DFT results

crystal & symmetry & case & theory & remark & result \\
\hline
Zr$_{8}$C$_{2}$N$_{3}$ & C2/m & (110) slab, terminated by 2 Zr, with CN beneath & DFT (r2SCAN) & - & scalar surface stress ½ Tr f (positive if tensile) 2.3 N/m \\
rock-salt CaO & Fm$\bar{3}$m & small hole polaron & DFT (r2SCAN) & - & self-trapping energy E$_{ST}$ 0.18 eV; height of the level above the top of the valence band 1.09 eV; distortion energy E$_{dist}$ 0.91 eV \\
ZnMoTeO$_{6}$ & P2$_{1}$2$_{1}$2 & Mo$_\text{Te}$ & r2SCAN+rVV10 with HSE06 band edges & further charges may be stable & emission linewidth at 300 K for hole capture by the +1 charge state 0.64 eV \\
Ca2BiGaO6 & P21/c & Li on Ca's site & hybrid DFT (HSE06) & - & E(3+/1-) - E$_{VBM}$ 1.00 eV; E$_{CBM}$ - E(3+/1-) 1.75 eV \\
NdNiGe3 & Cmmm & (010) surface, ending in 2 Ge over Ni & DFT (r2SCAN) & - & scalar surface stress ½ Tr f (positive if tensile) 1.3 N/m \\
Nb$_{5}$B$_{6}$ & Cmmm & (021) slab, Nb-terminated, with Nb, Nb and B beneath & DFT (r2SCAN) & - & WF 3.52 eV \\
BaAgScS3 & Pnma & Ba on Ag's site, in the growth that favours it most & r2SCAN with HSE06 band edges & - & defect formation energy at mid-gap 3.72 eV \\
Y$_{3}$Mg$_{2}$RhIr$_{2}$In & Amm2 & (010) slab, Ir-terminated, with Y beneath & DFT (r2SCAN) & - & WF 3.55 eV \\
Mg$_{2}$CdSe$_{3}$ & Cc & V$_\text{Se}$, 4a (0.37, 0.09, 0.12), allowed μ$_{i}$ giving the lowest defect ΔH$_{f}$ & r2SCAN+rVV10 with HSE06 band edges & - & defect formation energy at mid-gap 2.02 eV \\
Sr$_{2}$PtIrO$_{6}$ & C2/m & (110) slab, O-terminated, with Sr beneath, from the bulk band edges & DFT (r2SCAN) & - & ionization potential 4.35 eV \\
AgCd$_{2}$AlS$_{4}$ & I$\bar{4}$2m & (101) slab, terminated by a half-occupied layer of Ag, with S beneath, from the bulk band edges & DFT (r2SCAN) & - & ionization potential 6.19 eV \\
monoclinic ZrO$_{2}$ & P2$_{1}$/c & Co$_\text{Zr}$ & r2SCAN with HSE06 band edges & - & E(3+/2+) - E$_{VBM}$ 0.30 eV; E$_{CBM}$ - E(3+/2+) 4.91 eV; E(2+/1+) - E$_{VBM}$ 0.88 eV; E$_{CBM}$ - E(2+/1+) 4.32 eV; E(1+/0) - E$_{VBM}$ 0.95 eV; donor ionization energy (1+/0) 4.26 eV \\
Li4InAsO6 & C2 & Sn on In's site, in the growth that favours it most & r2SCAN with HSE06 band edges & - & defect formation energy at mid-gap -0.24 eV \\
Rb$_{2}$PtAs$_{2}$ & Cmcm & (110) slab, Rb-terminated, with As and Rb beneath, from the bulk band edges & r2SCAN+rVV10 & The ionisation energy lies outside the usual range, so it may be wrong & CBM depth below vacuum 0.99 eV \\
zircon-type ZrSiO$_{4}$ & - & carbon hopping between interstitial positions, q=+4 & DFT (r2SCAN) & this method missed its lab check & migration energy along the [0 0 1] direction 2.14 eV \\
Heusler Co$_{2}$ZrSn & - & (111) slab, Zr-terminated, with Co beneath & DFT (r2SCAN) & - & WF 2.84 eV \\